- rhombohedral CsNi3In4 (R-3m, rhombohedral): r2SCAN+rVV10 E_form -0.21 eV atom⁻¹
- orthorhombic Ni5RuPt4 (Cmmm, orthorhombic): DFT (r2SCAN) net magnetization 0.81 μ_B/atom
- cubic Ti2MoSi (F-43m, cubic): DFT (r2SCAN) volume 14.9 Å3/atom
- tetragonal NbNi4In (P4/nmm, tetragonal): DFT (r2SCAN) volume 14.3 Å3/atom
- Ag2BeGeSe4 (I-4): hybrid DFT (HSE06) computed minimum vertical gap between the valence and conduction bands 1.69 eV
- triclinic Ba12MoZnSn3P11 (P1, triclinic): r2SCAN+rVV10 maximum magnetic moment on an individual atom 2.48 μB, saturation magnetization 0.00 T, E(lowest non-FM order) − E(FM) -1 meV per magnetic atom
- trigonal GdIn13Se21 (P3, trigonal): r2SCAN+rVV10 volume 26.4 Å3/atom
- Bi2O3 (Fd-3m), element: O, temperature: 1200, vacancies: 2: PET-MAD corrected by r2SCAN, by classical dynamics log10 of the O tracer diffusion coefficient (or its upper bound) at 1200 K with 2% O vacancies, from MD with a DFT-corrected potential -4.85 cm²/s, Arrhenius activation energy of oxygen diffusivity with 2% of oxygen sites unoccupied from MD simulations using a DFT-corrected machine-learning potential 0.41 eV
- hexagonal Hf2CuC (P63/mmc, hexagonal): DFT (r2SCAN) E_form -0.48 eV atom⁻¹
- monoclinic CaB3N (110) (P21/c, monoclinic): DFT (r2SCAN) E_surf 1.59 J/m^2
- ZrPdAu2 (Pmmn), (201) surface: DFT (r2SCAN) (remark: on (201), next to Au and Zr) activation barrier Ea for dissociative adsorption of H2(g) calculated with the r2SCAN functional 0.08 eV, r2SCAN H2* dissociation barrier 0.38 eV, transition-state energy ETS for dissociative adsorption of H2 (r²SCAN) 0.08 eV, DFT-r2SCAN energy of side-by-side H2 dissociation products -0.49 eV
- rhombohedral BiRu3O9 (R-3, rhombohedral): r2SCAN+rVV10 bulk modulus B 85 GPa
- orthorhombic GdLu2H3O3 (Imm2, orthorhombic): DFT (r2SCAN) volume 11.8 Å3/atom
- tetragonal Pb2Sn7Te10 (001) (P4/mmm, tetragonal): r2SCAN+rVV10 (remark: perhaps lowered by a distortion) E_surf 0.34 J/m^2
- tetragonal MnAlSi2 (001) (P4/nmm, tetragonal), NM calculation: DFT (r2SCAN) WF 4.84 eV
- orthorhombic K3PO4 (tripotassium phosphate) (Pnma, orthorhombic): DFT (r2SCAN) net magnetization 0.00 μ_B/atom